Computed values

compound, case, method, remark, result
electron-impact fragmentation of SiF2I2 gas into the cation SiFI2⁺ and the atomic anion F⁻, -, CCSD(T)//ωB97X-D3(BJ), not checked against measurements, thermochemical threshold energy at 0 K 10.66 eV
Ga-Zn-O in the amorphous phase (Ga:Zn at. ratio 1:2), "Ga atom (neighbours O at 1.82, 1.83, 1.87 and 1.87 Å; nearest metal Zn at 2.95 Å; 4.27 Å from the defect) at an O vacancy (charge +1; the missing O was bonded to 1 Ga and 3 Zn; nearest metals Ga at 1.7 Å, Zn at 1.8 Å, Zn at 2.6 Å, Zn at 2.6 Å and Zn at 3.5 Å)", HSE06 on r2SCAN geometries, a learned potential made the glass; this form is never the stable one in HSE06, net s spin on the atom (in its PAW sphere) 0.002 electrons; net p spin on the atom (in its PAW sphere) 0.003 electrons; net d spin on the atom (in its PAW sphere) 0.001 electrons
isolated Si⁰–I⁰ atom pair, "lowest electronic state found, head-on collision, by centre-of-mass energy", scalar-relativistic PBE0, not checked against measurements, distance of closest approach (at 1000 eV) 0.561 Å; distance of closest approach (at 3000 eV) 0.3766 Å
amorphous WO3 with 4.1 OH per nm² (a model of tungsten's native oxide), "reaction Ru(tmm)(CO)3 → Ru(tmm)(CO)2* + CO (Ru(tmm)(CO)3 = tricarbonyl(trimethylenemethane)ruthenium) at a full inhibitor layer of trimethoxy(propyl)silane (bound by Si(nPr)(OMe)3 + H* → SiC5H13O2* + CH4O; 2.0 per nm²), less one molecule per cell,, 1.46 nm² cell", r2SCAN+rVV10, "not checked against measurements; from a constrained structure, not a true saddle; one patch of a glass that a learned potential made", "transition-state energy (relative to the separated reactants) 1.36 eV; activation barrier (from the adsorbed state) 2.19 eV; shift of the transition-state energy by the inhibitor (inhibited less uninhibited surface, each at its best site) 0.43 eV"
4H-SiC, "nitrogen-vacancy pair (N_C–Va_Si), 4H polytype, charge -2, spin 1/2, on the hexagonal site of C and the quasi-cubic site of Si, about C1 symmetry, nucleus: C with 3 Si at 1.83 to 1.84 Å, with the most spin", HSE06, -, principal ¹³C hyperfine value (smallest in size) 59.6 MHz; principal ¹³C hyperfine value (middle in size) 59.7 MHz; principal ¹³C hyperfine value (largest in size) 239 MHz; core-polarization part of the isotropic ¹³C hyperfine coupling -68.1 MHz
a 2-atom W cluster on bare monoclinic HfO2(-111), "lowest form found, unreacted with the surface", r2SCAN+rVV10, this method missed its lab check; rests on an intact structure that is metastable against reacting with the surface, binding energy per atom against isolated adatoms (positive if bound) 1.57 eV; energy to detach one atom as an isolated adatom 3.14 eV; energy per atom relative to the bulk metal 4.51 eV; binding energy per atom against free atoms (positive if bound) 3.84 eV
Si, "zinc-carbon pair (Zn_Si–C_i), charge -1, spin 1/2, about C2v symmetry, nucleus: Si with 4 Si at 2.36 to 2.37 Å, 4.99 Å from the atom with the most spin, mean of 4 alike", DD-PBE0 on HSE06 geometries, "a lower, rearranged state exists; the isotropic part lacks core polarization", isotropic ²⁹Si hyperfine coupling a -10.2 MHz; axial ²⁹Si hyperfine coupling b (A∥ = a + 2b) -0.24 MHz
amorphous InGaZnO4 cooled from the melt at 3 K/ps, "Zn atom (bonded to 4 O; 3.08 Å from the defect) at an O vacancy holding one H (charge +1; as H on metal; the missing O was bonded to 1 Ga and 3 Zn; nearest metals Ga at 1.8 Å, Zn at 1.9 Å, Zn at 2.9 Å, Zn at 3.1 Å and Ga at 3.3 Å)", r²SCAN, "not checked against measurements; a learned potential made the glass; includes a lasting rearrangement of the glass; without the cell's charged background, about 0.2 eV higher per unit of positive charge; with the core hole its sign may differ", initial-state Zn 1s binding-energy shift (relative to its element's mean in the defect-free film) 0.27 eV; initial-state Zn 1s binding-energy shift (relative to the same atom without the defect) 0.19 eV
isolated Ir⁰–Hg⁰ atom pair, "lowest electronic state found, positive if the Hg end is positive", scalar-relativistic r2SCAN, -, dipole moment (0.45 Å apart) -0.11 D; dipole moment (0.5 Å apart) -0.04 D; dipole moment (0.6 Å apart) -1.97 D; dipole moment (0.7 Å apart) -2.20 D; dipole moment (0.8 Å apart) -1.58 D; dipole moment (0.9 Å apart) -1.61 D
N on S's site in free-standing monolayer 1T-SnS2, -, HSE06, the same atoms are lower as another defect; such values missed their lab check, transition level above valence band (+1/0) 0.45 eV; transition level below conduction band (+1/0) 2.07 eV; transition level relative to the vacuum level (+1/0) -6.99 eV
gas-phase fragmentation of precursor ion Ir(CO)2⁺ to product ion Ir(CO)⁺ and neutral CO, -, ωB97M-V//ωB97X-D3(BJ), not checked against measurements; a ground state's spin is unsure; the ion may have a lower form, dissociation energy at 0 K 1.90 eV
gas-phase reaction Sb(OMe)3 + H2O → Sb(OH)(OMe)2 + MeOH, -, ωB97M-V//PBE0-D3(BJ), not checked against measurements, reaction enthalpy at 298 K -0.6 kJ/mol; Gibbs energy of reaction at 298 K and 1 bar -6 kJ/mol; Gibbs energy of reaction at 500 K and 1 bar -10 kJ/mol; Gibbs energy of reaction at 700 K and 1 bar -15 kJ/mol
gas-phase reaction Sb(OiPr)3 → SbH(OiPr)2 + Me2CO, -, ωB97M(2)//PBE0-D3(BJ), not checked against measurements, reaction enthalpy at 298 K 111.1 kJ/mol
"In-Ga-Zn oxide (amorphous, 1:3:6 metal atomic ratio)", "In atom (bonded to 5 O; 2.68 Å from the defect) at interstitial H (charge +1; as a hydroxyl; nearest metals Zn at 2.5 Å, Zn at 2.5 Å, In at 2.7 Å, Ga at 2.9 Å and Zn at 3.0 Å)", LAK on r2SCAN geometries, "such values missed their lab check, which had only other elements; a learned potential made the glass; the structure isn't a minimum in HSE06", quadrupole coupling C_Q of ¹¹⁵In 161 MHz
monoclinic (P21/c) HfO2 with B on 6.25% of the cation sites and compensating vacancies on 1.56% of the O sites, "stress-free, one quasi-random Hf30B2O63 cell", PBEsol, not checked against measurements, mean optical permittivity 4.78
the reaction Co(EtCp)* + H* → Co* + EtCpH* on Co(0001), EtCpH: 1-ethylcyclopentadiene, r2SCAN+rVV10//rev-vdW-DF2, "the same calculation in rev-vdW-DF2 missed its lab check; only an estimate, as no saddle converged", activation barrier from the separately adsorbed reactants 2.32 eV